* beta-iron monoboride, (001)-oriented surface, 4.0 Å thin film: DFT (PBEsol) magnetic moment 0.99 μ_B/atom